Calculated properties

[HISS] AuIn2 (Fm-3m), +3.6% shear strain between [001] and [110]: shearing stress = 0.634 GPa
[SCAN] Mo1 O8 Ta2 (Cmm2), sheared by +6.75% between the [010] and [001] axes: shearing stress = 3.697 GPa
[PET-OMat-S (machine-learned potential)] Co4 Pd1 Pt3 (Cm), sheared by +0.75% between the [100] and [010] axes: shearing stress = 0.521 GPa
[r2SCAN meta-GGA] rhombohedral BaBiO3 (R-3), +2.4% shear strain between [0001] and [11-20]: shearing stress = 0.790 GPa
[revTPSS] orthorhombic perovskite barium titanate, sheared by +1.5% between the [010] and [100] axes: shearing stress = 1.855 GPa
[r2SCAN+D3(BJ)] C₂₂H₁₂S₂ (P2₁), sheared by +4.5% between the [010] and [100] axes: shearing stress = 0.339 GPa
[vdW-DF] Ba2 Cu1 In1 O3 S1 (P4/nmm), sheared by +4.5% between the [110] and [001] axes: shearing stress = 1.823 GPa
[PET-OMat-S+D3(BJ) (machine-learned potential)] Li1 Nb13 O33 (C2/m), sheared by +2.25% between the [100] and [010] axes: shearing stress = 0.320 GPa
[r2SCAN+D4] C₂H₄S₂ (Pna2₁), sheared by +1.5% between the [010] and [100] axes: shearing stress = 0.027 GPa